formula	space group	method	electronic permittivity in r2SCAN
FOSc	Pca2_1	r2SCAN, on the structure from r2SCAN	3.56
Br3Cl2Na3O4	C2/m	r2SCAN, on the structure from r2SCAN	3.01
B2H2Na2O5	C2	r2SCAN, on the structure from r2SCAN	2.33
ZrNF	P21/c	r2SCAN, on the structure from HSE06	5.56
cubic perovskite CsF3Mg	-	r2SCAN, on the structure from HSE06	2.36
ordered GaSb0.5P0.5	P-4m2	r2SCAN, on the structure from HSE06	12.68